At the a mean-field microkinetic model on r²SCAN+rVV10//rev-vdW-DF2 (worse than guessing on published processes) level, Rh thermal ALD process [RhCl(CO)₂]2/O₂ on Rh(211) (doses: 10 Pa for 2 s then 100 Pa for 10 s, with 5 s purges) (remark: this model missed its lab check; every site acts as a step edge in the model; the model has no sink for the precursor's carbon, so any that stays limits growth; saturation is unsure, as dense layers rebuild the surface; the slab's lower magnetic state isn't used; no growth of Rh; that may be false, as this functional puts deposition too far uphill) shows a net Rh loading per cycle at T = 100 °C of 0.00 atoms/nm².